- zincblende MgSe: GW (G0W0 from PBE) calculated electronic band gap 3.94 eV; vs experiment: band gap 4.05 eV (zinc blende, 300 K)